According to r2SCAN, AcRhTeO6 (P312) has a ΔEf of -1.9 eV atom⁻¹.